Cu2SnBr6 (R-3), sheet, 2 layers by LDA => CBM depth below vacuum 5.7 eV
YInI6 (C2), sheet, 3 layers by optB86b-vdW => CBM depth below vacuum 4.8 eV
α-UO3(10-10) surface (P-3m1), t_film = 16.3 Å by N12-SX (remark: doubtful: the step to a band edge, which was taken from another method's bands, may not hold here) => CBM depth below vacuum 4.7 eV
monoclinic MgSbSe2I(010) surface (C2/m), t_film = 6.1 Å by r2SCAN => CBM depth below vacuum 4.6 eV
CuBiS2 (R-3m), (11-20) surface, 6.3 Å film by PBEsol => CBM depth below vacuum 4.6 eV
triclinic TaTe4I (P-1), sheet, thickness of 2 layers by LDA => CBM depth below vacuum 4.7 eV
tetragonal La2Zr2O5Te2(101) surface (I4/mmm), t_film = 12.2 Å by r2SCAN+D3(BJ)-ATM => CBM depth below vacuum 2.0 eV
monoclinic MgRuO4(001) surface (P21/c), t_film = 5.0 Å by HSE12s (remark: doubtful: this k-mesh is coarse for a metal) => CBM depth below vacuum 5.3 eV
Sb2SSeTe, neutral Se vacancy in a sheet, 20-atom cell by TASK (remark: doubtful) => CBM depth below vacuum 3.9 eV
ZrTiO4, (110) film, film thickness ca. 7 Å, Miller indices {100} in the underlying tetragonal lattice, Se substitution at the outermost O positions by r2SCAN => CBM depth below vacuum 5.6 eV
monoclinic Tl2HgBr4(110) surface (C2/m), t_film = 8.4 Å by AM05 => CBM depth below vacuum 3.2 eV
tetragonal MgSnSb2(110) surface (I-42d), t_film = 9.2 Å by vdW-DF3-opt1 => CBM depth below vacuum 4.5 eV